Calculated properties

[LDA] GaAl2N2As(100) slab (I-4m2), t_film = 10.1 Å: mean distance to the nearest neighbour = 1.970 Å, distance between the film's outermost nuclei = 9.472 Å, shortest distance between two atoms = 1.826 Å
[rev-vdW-DF2] Ge2SSe (Pmc2_1), freestanding sheet, 1 layer thick: mean distance to the nearest neighbour = 2.467 Å, height between the outermost atoms = 2.500 Å, lattice constant a = 3.837 Å
[PBEsol] AgAuS (Cmcm), (100) surface, 8.9 Å film: mean distance to the nearest neighbour = 2.413 Å, distance between the film's outermost nuclei = 6.657 Å, shortest distance between two atoms = 2.290 Å
[LDA] scandium aluminum oxide ScAlO3 (R3c), (11-20) facet, t_film = 10.1 Å: mean distance to the nearest neighbour = 1.884 Å, distance between the film's outermost nuclei = 9.107 Å, shortest distance between two atoms = 1.796 Å
[LDA] Ru3Co4 intermetallic (C2/m), (100) facet, t_film = 8.2 Å: mean distance to the nearest neighbour = 2.399 Å, distance between the film's outermost nuclei = 7.372 Å, shortest distance between two atoms = 2.357 Å
[PBEsol] gallium arsenide GaAs, (110) facet, t_film = 14.1 Å: mean distance to the nearest neighbour = 2.452 Å, distance between the film's outermost nuclei = 12.56 Å, shortest distance between two atoms = 2.433 Å
[PBEsol] RhPt intermetallic (R-3m), (10-10) facet, t_film = 4.7 Å: mean distance to the nearest neighbour = 2.568 Å, distance between the film's outermost nuclei = 4.154 Å, shortest distance between two atoms = 2.529 Å
[PBE+D3(BJ)] 1T-PtSSe, freestanding sheet, number of layers: 4: mean distance to the nearest neighbour = 2.449 Å, height between the outermost atoms = 16.84 Å, mean spacing of the layers = 4.771 Å
[r2SCAN] Ti2Cu intermetallic (I4/mmm), (001) facet, t_film = 21.2 Å: mean distance to the nearest neighbour = 2.683 Å, distance between the film's outermost nuclei = 19.35 Å, shortest distance between two atoms = 2.666 Å
[PBEsol] Si3C2Ge (I-4m2), (100) surface, 8.1 Å film: mean distance to the nearest neighbour = 1.955 Å, distance between the film's outermost nuclei = 8.108 Å, shortest distance between two atoms = 1.811 Å
[PBE] RuIr intermetallic (P-6m2), (11-20) facet, t_film = 5.5 Å: mean distance to the nearest neighbour = 2.575 Å, distance between the film's outermost nuclei = 3.869 Å, shortest distance between two atoms = 2.563 Å
[PBE] W2Mo intermetallic (C2/m), (110) facet, t_film = 9.0 Å: mean distance to the nearest neighbour = 2.643 Å, distance between the film's outermost nuclei = 7.695 Å, shortest distance between two atoms = 2.579 Å